{"compound": "β-Si3N4(0001) with 6.0 NH2 and 6.0 NH per nm²", "system": "Si atom (in C4H12N2Si; bonded to 2 N, and to N of the surface) of the adsorbed product of the step N-SiH(NMe2)2* + H → N-Si(NMe2)2* + H2 (earlier: SiH(NMe2)3 binds at N-H and loses NMe2 as HNMe2), coverage 0.67 per nm²", "method": "r2SCAN+rVV10", "remark": "the product may have lower forms", "shortest bond length Si-N [Å]": 1.73, "longest bond length Si-N [Å]": 1.74, "bond length Si-N (to the surface) [Å]": 1.72, "height above the adsorbate-free surface's top heavy atom [Å]": 1.5}